Calculated properties

- GaAlAs2 in Pmn21, (100) surface, 6.1 Å film: HSE06@PBE calculated smallest direct gap 0.949 eV